Computed values

We ran PET-OMat-S (machine-learned potential) on Hf4Al2CN (P-3m1, #164) and found that its formation energy per atom is -0.9 eV/atom.
When TiMoGeSi3 (Amm2, #38) is calculated with MS2 (remark: doubtful: it includes the strain energy of another functional's geometry), the formation energy per atom is -0.3 eV/atom.
When CdAg2Sn intermetallic (F-43m, #216) is calculated with LDA (remark: doubtful: it includes the strain energy of another functional's geometry), the formation energy per atom is 0.1 eV/atom.
When MnFePt2 intermetallic (I-4m2, #119) is calculated with PBE (remark: not the ground state), the formation energy per atom is -0.2 eV/atom.
We ran MS2 on NbTaCSi (P4/mmm, #123) (remark: doubtful: it includes the strain energy of another functional's geometry) and found that its formation energy per atom is 0.2 eV/atom.
When an isolated sheet of In6TeSSe4 is calculated with LDA (remark: doubtful: it includes the strain energy of another functional's geometry), the formation energy per atom is -0.4 eV/atom.
We ran PBE on RbLi6BiO6 (R-3m) and found that its formation energy per atom is -1.7 eV/atom.
When the gold copper iodide Au3CuI4 (R-3m, #166) is calculated with PET-OMat-S (machine-learned potential), the formation energy per atom is 0.0 eV/atom.
We ran PBE on ZrGeO4 (P-4m2, #115) (remark: doubtful: it includes the strain energy of another functional's geometry) and found that its formation energy per atom is -2.3 eV/atom.
We ran rev-vdW-DF2 on Cu2SeCl2 (Pmmm, #47) and found that its formation energy per atom is -0.3 eV/atom.
We ran revTPSS on Cd3SeTe2 (Cm, #8) (ordering with Cm symmetry, 44% of pairs unlike) (remark: doubtful: it includes the strain energy of another functional's geometry) and found that its formation energy per atom is -0.4 eV/atom.
We ran PET-MAD-S 1.6 (machine-learned potential) on ZrPtGe (P-43m) and found that its formation energy per atom is -0.7 eV/atom.
We ran PBE on Al2NAs (Pmn2_1, #31) and found that its formation energy per atom is -0.7 eV/atom.
When HgBe3S3Se (P3m1, #156) is calculated with WC, the formation energy per atom is -0.7 eV/atom.
When the lanthanum cadmium indium carbide La6CdInC2 (P4/mmm, #123) is calculated with AM05, the formation energy per atom is -0.2 eV/atom.
We ran PBE+D3(BJ) on PbHgSeTe (P3m1, #156) and found that its formation energy per atom is -0.2 eV/atom.